Cl3 I3 K2 Mn1 [Fmm2] was studied in HSE06 hybrid DFT (remark: doubtful: the cell and its end members may not have kept one structure), where its ΔH$_{mix}$ relative to K$_2$MnCl$_6$ (Fm-3m) and K$_2$MnI$_6$ (Fm-3m) equals 13.30 meV atom⁻¹.
Mg2 S5 Zn3 [C2] was studied in HSE06 hybrid DFT, where its calculated density equals 3.198 g/cc, its mean NN distance equals 2.372 Å, its lattice constant a equals 12.32 Å, its length of lattice vector b equals 5.525 Å, its lattice constant c equals 8.715 Å and its β angle of the conventional unit cell equals 134.9 °.
A neutral indium monovacancy in In1 Ir2 Sc1 [Fm-3m] (supercell of 32 atoms) was studied in DFT (PBEsol) (remark: doubtful: the average over energy may be far from the value at the Fermi level itself, and can even change the other way), where its electronic density of states near the Fermi level (within about 0.4 eV) equals 0.322 states/eV per atom.
Within DFT (PBEsol), manganese-site copper in full-Heusler MnCo$_2$Ge (1/8 substitution) is found to have an electronic density of states near the Fermi level (within about 0.4 eV) of 0.530 states/eV per atom, a DOS spin polarization near E$_F$ of 37.53 %, a total spin moment m$_s$ of the cell of 34.3 Bohr magnetons and a largest on-site spin moment of 2.932 Bohr magnetons.